Crystal, Symmetry, Case, Functional, Result
Hf1 Ir1 V1, Imma, -, DFT (r2SCAN), ρ 14.48 g/cm3; energy relative to competing phases -8 meV per atom; cohesive energy 6.83 eV atom⁻¹; electronic density of states at the Fermi level N(EF) 0.58 per eV per atom
Te6 Ti3 Tl1, P-3m1, -, "r2SCAN, from the Fermi surface", ⟨ħω_p⟩ 2.46 eV
Ba2Ni5Si4, C2/m, -, DFT (r2SCAN), net magnetization 0.00 μ_B/atom
Hg4 Mg1 S5, I-4m2, "carriers: holes, per-atom: 0.05", DFT (PBEsol), "superconducting transition temperature at a doping of 0.05 holes per atom 0.0 K; Tc (anisotropic, 0.05 holes/atom) 0.0 K; λep (hole-doped, 0.05 h⁺/atom) 0.13; logarithmic average phonon frequency ω_log at 0.05 holes per atom 7.4 meV"